DFT results

BaNiO₆Te [P312, #149], at 300 K by r²SCAN+U -> median phonon MFP for thermal transport 27 nm, median group velocity of heat-carrying phonons 2.7 km/s, median heat-carrier lifetime 12 ps